Computed values

| Crystal | Case | Theory | Remark | Result |
|---|---|---|---|---|
| rearranged form of α-cristobalite SiO2(101) with NH2, after replacing 1.2 NH2 per nm² by F | reaction NH2(surface) + HF(g) → F(surface) + NH3(g), 1.63 nm² cell | r2SCAN+rVV10 | not checked against measurements; the surface is metastable, as it has a lower form | mean reaction energy (from zero up to this coverage) -0.84 eV; mean reaction energy (from 0.6 per nm² up to this coverage) -0.87 eV |
| fluorinated monoclinic HfO2(001), with 7.6 bridging F per nm², then modified (added HF: 0.9 per nm²) | recoil ejection of H from the surface, kick along the outward normal to the H atom, which has 1 H-O bond to the surface and lies 0.04 Å below the highest atom, 1.06 nm² cell at 0 K | r2SCAN molecular dynamics | not checked against measurements | outward kinetic energy left to the H once it has escaped (estimated after a recoil of 5.681 eV) 0.15 eV; outward kinetic energy left to the H once it has escaped (estimated after a recoil of 7.873 eV) 2.39 eV |